Calculated properties

* amorphous In-Ga-Zn oxide (In:Ga:Zn = 10:1:1), O atom (bonded to 3 In and 1 Zn; 2.94 Å from the defect) at an O vacancy with one H 2.1 Å away (charge -1; as H on metal; the missing O was bonded to 3 In and 1 Zn; the metals nearest to the vacant site are In at 1.6 Å, In at 1.8 Å, Zn at 2.4 Å, In at 2.8 Å and In at 3.5 Å): r2SCAN meta-GGA (remark: such values missed their lab check; a learned potential made the glass; it may ionize in a larger cell; metals trap two of the electrons, and in HSE06 such forms are almost never as stable as charge +1) nuclear quadrupole coupling constant C_Q of ¹⁷O -3.71 MHz, asymmetry parameter η of the electric field gradient tensor 0.75
* monoclinic gallium oxide, defect pair of an aluminum dopant on a gallium site and a calcium dopant on a gallium site, charge 0, spin 1/2, on the Ga site with 6 O at a mean 2.00 Å and the Ga site with 6 O at a mean 2.00 Å, about C1 symmetry, nucleus: Ga with 4 O at 1.79 to 1.88 Å, 3.37 Å from the atom with the most spin: HSE06 hybrid DFT (remark: the isotropic part lacks core polarization) ⁶⁹Ga A-tensor eigenvalue of least magnitude -5.99 MHz, gallium-69 hyperfine parameter along the principal axis of second-strongest coupling -7.21 MHz, largest-magnitude principal value of the ⁶⁹Ga hyperfine tensor -7.64 MHz
* Ca<sub>5</sub>Hf<sub>4</sub>O<sub>13</sub> member of the Ruddlesden-Popper homologous series, stress-free, space group Cmc21, the ideal Ruddlesden-Popper cell's axes a ≤ b: PBEsol on r²SCAN+rVV10 geometries (remark: this method missed its lab check) optical dielectric constant along the a axis 4.33, ε<sub>∞</sub> along b 4.33, high-frequency dielectric constant along c 4.25
* wurtzite zinc oxide, defect pair of a sodium dopant on a zinc site and a sulfur dopant on an oxygen site, charge 0, spin 1/2, about C3v symmetry, nucleus: Zn with 4 O at 1.98 Å, 3.15 Å from the atom with the most spin: PBEsol on HSE06 geometries (remark: this charge is never the stable one; not a gapped ground state in this method; the isotropic part lacks core polarization) isotropic hyperfine coupling constant of ⁶⁷Zn -4.40 MHz, ⁶⁷Zn anisotropic hyperfine constant b (A∥ = a + 2b) -0.02 MHz
* HfSiO<sub>4</sub> (hafnium silicate) (I4<sub>1</sub>/amd), defect pair of silicon on the hafnium site and an interstitial hydrogen atom, charge -1, atom: O with 2 Si at 1.66 to 1.67 Å and 1 Hf at 2.30 Å, 1.7 Å from the defect: PBEsol ΔSCF on r²SCAN geometries (remark: such values missed their lab check) E<sub>B</sub>(O 1s) − E<sub>B</sub>(O 1s, perfect crystal) 1.15 eV
* α-cristobalite SiO2(101) with 4.9 single silanols per nm², band of the O-H stretch of OH bonded to Si (the higher in wavenumber of 2 such; one mode per cell) at the reacting site after the step O-SiMe3* + Al2Me6 → O-Al2Me5* + SiMe4 (earlier: SiMe3(NMe2) binds at O-H and loses NMe2 as HNMe2), 1.6 nm² cell: DFT (PBEsol) (remark: not checked against measurements; the product may have lower forms; rough, from few k-points) absolute IR intensity A per cell (E ∥ surface, both directions summed) 13 km/mol
* ordered In<sub>0.75</sub>Al<sub>0.25</sub>As (P-43m), rhodium dopant on an aluminum site, an ordered alloy, with the pure elements as reservoirs: r²SCAN+rVV10 with HSE06 band edges (remark: not checked against measurements) formation energy with the Fermi level at midgap 2.40 eV, favored charge state for the Fermi level at the gap center 1 e
* beta-silicon nitride, defect pair of a hafnium dopant on a silicon site and an oxygen dopant on a nitrogen site, charge 0, spin 1/2, on the N site with 3 Si at a mean 1.73 Å, about Cs symmetry, nucleus: Si with 4 N at 1.66 to 1.76 Å, 3.05 Å from the atom with the most spin, mean of 2 alike: DD-PBE0 on HSE06 geometries (remark: this charge is never the stable one) atomic spin population (Voronoi partitioning) 0.014 electrons
* wurtzite ZnO with Al on 4.17% of the cation sites and compensating vacancies on 2.08% of the cation sites, stress-free, one quasi-random Zn45Al2O48 cell: r2SCAN meta-GGA (remark: not checked against measurements) ε<sub>⊥</sub>^S (static, E ⊥ c) 8.75, c-axis static dielectric constant, strain-clamped 9.53
* short-circuited Co(0001)/wurtzite Al<sub>0.67</sub>Sc<sub>0.33</sub>N(0001)/Co(0001) capacitor, 8 cation planes thick, ordered alloy with zigzag chains of the rarer cation, hcp Co strained to fit the film, abrupt single-domain model: RPBE on r²SCAN+rVV10 geometries (remark: the same calculation in r2SCAN+rVV10 missed its lab check; an electrode reconstructed; includes any change in the interface's bonding) change in the interfacial barrier E<sub>C</sub> − E<sub>F</sub> on ferroelectric switching (P away from minus toward the electrode) -0.09 eV
* the reaction SiH3N(CH3)2* → N(CH3)2* + SiH3* on Si-terminated tetragonal MoSi2(112) precovered with 3.6 (Cp) per nm², 1.65 nm² cell: optB88-vdW//rev-vdW-DF2 (remark: the same calculation in rev-vdW-DF2 missed its lab check on clean surfaces' barriers; the layer rearranges into a higher form than its reference, and a lower one may exist; the search may have missed a lower arrangement of the layer) energy barrier for the surface reaction from the adsorbed initial state 1.54 eV, transition-state energy relative to the gas-phase reactant 1.00 eV
* Al substituting for Ru at the Σ7 (321)[-111] symmetric tilt grain boundary in CsCl-type RuAl, substituting for Ru 2.2 Å from the boundary plane, one antisite atom per 1.00 nm²: r2SCAN meta-GGA (remark: not checked against measurements) ΔE<sub>seg</sub> from a substitutional site in bulk RuAl (negative = attractive) -0.17 eV